Simulation summary

According to PBEsol, Ti2AuCu (P4mm) has a density of states N(E) averaged over approximately EF ± 0.2 eV of 0.554 states/eV per atom and a ⟨vF⟩ of 3.904 10⁵ m/s.
According to r2SCAN, CsLiOS (P3m1) (lattice fixed to that of RbLiSO) has a calculated energy gap of 1.34 eV.